{"formula": "Be₄Al₅V₃O₁₆", "sg": "P2₁/m", "xc": "r2SCAN+U", "ΔEf [eV/atom]": -3.07}
{"formula": "Pb₂RhOsO₆", "sg": "C2/m", "xc": "r2SCAN", "ΔEf [eV/atom]": -1.06}